DFT results

1. Pr3Pt2P [Cmmm], (010) surface: the study of adsorption in HSE06+D4 (starting from PBEsol's structures) energy of adsorption of CH₃ from the D4-corrected HSE06 hybrid functional 0.35 eV
2. NaScSe₂ [R3̄m, No. 166]: HSE06 theoretical band-gap energy 2.2 eV
3. LaBi₂SbO₆ [P2₁, No. 4], temperature: 2400: PET-MAD, by classical dynamics at 300 K linear thermal expansion coefficient at 300 K from molecular dynamics with a universal interatomic potential 25.5 10⁻⁶/K
4. Li₂MgPb [F4̄3m, No. 216]: r2SCAN enthalpy of formation -0.3 eV per atom